DFT results

Task: estimate the r²SCAN result for the (100) surface of YRuO3 (space group Pnma) (5.8 Å film).
Answer: ionization energy 4.40 eV

Q: What does r²SCAN+rVV10 give for the Cu_Co defect (next to 1 Fe, 4 Sb and 3 Sc) in ScFeCo₂Sb₂ (space group Pmn2₁) (substituted fraction x = 1/8) (remark: doubtful: it includes the strain energy of another functional's geometry)?
A: The substitution energy is -0.11 eV.